DFT results

HSE06 ΔSCF on r²SCAN geometries gives a Ga atom (neighbours O at 1.77, 1.87, 1.89 and 1.89 Å; nearest metal Ga at 2.78 Å) in InGaZnO4 in the amorphous state (undefected host, quenched structure no. 8) (remark: not checked against measurements; a learned potential made the glass) a XPS chemical shift ΔE_b of the Ga 2p level relative to its mean in the defect-free film of 0.27 eV.